DFT results

Compound	Symmetry	System	Method	Remark	m_loc(Ni defect), sign relative to the total moment of the cell [Bohr magnetons]
RuSi (ruthenium monosilicide)	Pm-3m	point defect Ni_Si	RPBE	it's magnetic in only some functionals	0.00
Ru2Al3	I4/mmm	point defect Ni_Al, Al 4e site	RPBE	it's magnetic in only some functionals	0.00
CoSi (cobalt monosilicide)	P2_13	point defect Ni_Si	RPBE	it's magnetic in only some functionals	0.00
MoSi2	I4/mmm	Ni on Si's site	DFT (PBEsol)	it's magnetic in only some functionals	0.00